Relaxed structures from a DFT study of C on O's site next to Zn on Al's site in Al2O3 (R-3c)

They can include metastable forms, forms that only their symmetry keeps from distorting, and reference structures, such as a clean host or a free molecule. Many lattices were held, and may come from another functional. Learned potentials proposed many of the starting structures, and made any amorphous part.

A supercell with the defect (75 Al, 1 C, 113 O and 1 Zn atoms, net moment 1 μB), relaxed in HSE06:
190
Lattice="4.7596 10.9917 -4.3321 7.1393 -9.6178 -4.3321 -11.8989 -1.374 -4.3321" pbc="T T T"
Al 0.003 -0.006 -11.068
Al 0.015 -2.743 -10.577
Al -2.368 1.354 -10.584
Al 2.376 1.363 -10.592
O 4.043 -1.244 -9.757
O -3.116 2.854 -9.789
O -0.935 4.114 -9.76
O -3.117 5.377 -9.783
O -3.111 -5.387 -9.748
O -0.971 -4.022 -9.737
O 1.671 -2.873 -9.734
O -3.13 -2.847 -9.732
O -0.722 -1.253 -9.743
O -3.299 -0.007 -9.734
O 1.462 -0.008 -9.743
O 6.221 0.031 -9.741
O -0.728 1.259 -9.75
O 4.032 1.279 -9.746
O 1.633 2.846 -9.747
Zn 0.066 -5.52 -9.052
Al -4.761 -5.497 -8.91
Al -2.373 -1.383 -8.896
Al 2.393 -1.383 -8.903
Al 7.141 -1.357 -8.9
Al -0.008 2.74 -8.907
Al -4.753 2.753 -8.914
Al 4.746 2.765 -8.902
Al -2.388 6.862 -8.915
Al 2.53 -4.135 -8.481
Al -4.771 -8.254 -8.437
Al -2.377 -4.132 -8.419
Al -4.755 -0.003 -8.413
Al 0.009 -0.013 -8.42
Al 4.762 0.014 -8.427
Al 9.522 0.002 -8.416
Al -2.364 4.119 -8.448
Al 2.361 4.128 -8.408
Al -4.758 8.242 -8.423
O -3.851 -9.626 -7.584
O -6.432 -8.361 -7.605
O -1.682 -8.368 -7.576
O -4.076 -6.771 -7.583
O -6.237 -5.497 -7.593
O 3.421 -5.55 -7.635
O -4.052 -4.236 -7.581
O 5.524 -4.227 -7.579
O -6.412 -2.633 -7.58
O -1.65 -2.642 -7.556
O 3.18 -2.59 -7.606
O 7.88 -2.626 -7.575
O -3.839 -1.376 -7.57
O 0.926 -1.388 -7.569
O 5.699 -1.353 -7.583
O 10.445 -1.366 -7.589
O -6.41 -0.112 -7.585
O -1.645 -0.12 -7.578
O 3.112 -0.093 -7.585
O 7.874 -0.106 -7.575
O -4.018 1.481 -7.592
O 0.733 1.482 -7.586
O 5.497 1.508 -7.584
O 10.255 1.484 -7.58
O -6.206 2.747 -7.589
O -1.452 2.742 -7.598
O 8.085 2.697 -7.561
O 3.309 2.76 -7.573
O -4 4.004 -7.635
O 0.722 4.005 -7.577
O 5.506 4.054 -7.624
O -6.404 5.604 -7.576
O -1.64 5.611 -7.604
O 3.089 5.609 -7.557
O -3.83 6.865 -7.593
O 0.907 6.882 -7.569
O -6.403 8.127 -7.574
O -1.654 8.142 -7.581
O -4.035 9.724 -7.575
O 0.686 -6.828 -7.515
O -1.596 -5.497 -7.504
C 1.115 -4.336 -7.165
Al -7.153 -6.873 -6.764
Al 2.366 -6.841 -6.818
Al -4.73 5.476 -6.766
Al -2.462 -6.909 -6.736
Al -4.766 -2.751 -6.736
Al -0.031 -2.723 -6.654
Al 4.787 -2.735 -6.747
Al 9.532 -2.735 -6.725
Al 7.136 1.348 -6.713
Al -7.152 1.367 -6.742
Al -2.363 1.367 -6.744
Al 2.381 1.381 -6.74
Al 0.001 5.496 -6.738
Al 4.75 5.505 -6.737
Al -2.38 9.631 -6.74
Al 2.369 -9.584 -6.265
Al -4.782 -5.488 -6.258
Al -0.259 -5.502 -6.295
Al 4.769 -5.49 -6.277
Al -7.144 -1.383 -6.254
Al 2.394 -1.355 -6.268
Al 7.148 -1.373 -6.254
Al -9.528 2.739 -6.261
Al -4.725 2.728 -6.277
Al 0.011 2.742 -6.265
Al -2.353 6.892 -6.268
Al 7.124 6.876 -6.266
Al -2.399 -1.375 -6.247
Al 4.757 2.743 -6.25
Al 2.377 6.883 -6.236
O 1.564 -5.182 -5.915
O -7.925 2.506 -5.458
O -5.3 4.241 -5.478
O 4.017 -9.707 -5.415
O 6.4 -8.134 -5.421
O 1.65 -8.036 -5.393
O -0.97 -6.876 -5.38
O 3.773 -6.828 -5.406
O -3.159 -5.618 -5.377
O 6.403 -5.611 -5.42
O -5.504 -4.005 -5.419
O 4.028 -3.994 -5.435
O -8.07 -2.759 -5.419
O -3.325 -2.744 -5.402
O 6.219 -2.743 -5.417
O -10.254 -1.491 -5.411
O -5.496 -1.483 -5.412
O -0.754 -1.475 -5.391
O 4.04 -1.476 -5.413
O -7.871 0.067 -5.408
O -3.112 0.111 -5.413
O 1.654 0.123 -5.418
O 6.41 0.115 -5.412
O -10.46 1.361 -5.421
O -5.676 1.377 -5.422
O -0.907 1.365 -5.424
O 3.843 1.371 -5.421
O -3.066 2.617 -5.44
O 1.656 2.639 -5.427
O 6.413 2.642 -5.427
O -0.701 4.232 -5.426
O 4.041 4.236 -5.423
O -3.215 5.514 -5.433
O 1.466 5.501 -5.406
O 6.219 5.498 -5.433
O -0.711 6.771 -5.418
O 4.036 6.762 -5.413
O 1.645 8.372 -5.404
O 6.401 8.352 -5.42
O 3.83 9.628 -5.405
O -0.804 -3.993 -5.339
O 1.451 -2.649 -5.348
Al 4.77 -8.245 -4.584
Al 2.382 -4.032 -4.59
Al -9.522 -0.005 -4.576
Al -4.77 0.008 -4.576
Al 0.006 0.003 -4.567
Al 4.759 0.005 -4.567
Al -2.326 4.099 -4.593
Al 2.388 4.117 -4.572
Al 4.754 8.248 -4.562
Al -2.433 -4.119 -4.539
Al -4.773 -2.732 -4.089
Al -0.039 -2.74 -4.051
Al 4.767 -2.737 -4.1
Al -7.168 1.386 -4.101
Al -2.372 1.37 -4.099
Al 2.379 1.369 -4.1
Al 0.023 5.509 -4.087
Al 4.765 5.496 -4.084
Al 2.437 -6.977 -4.003
O 3.062 -5.392 -3.327
O 0.918 -4.127 -3.277
O 3.299 -0.005 -3.253
O -4.031 1.272 -3.252
O 0.734 1.255 -3.25
O -1.612 2.838 -3.256
O 3.104 2.846 -3.282
O 0.932 4.122 -3.251
O 3.109 -2.859 -3.249
O -1.675 -2.847 -3.212
O 0.714 -1.258 -3.228
O -4.041 -1.248 -3.244
O -6.221 0.013 -3.241
O -1.463 0.003 -3.244
O 3.12 5.386 -3.241
Al -2.397 -1.358 -2.396
Al 2.374 -1.368 -2.404
Al 0.013 2.743 -2.415
Al -0.005 -0.003 -1.923
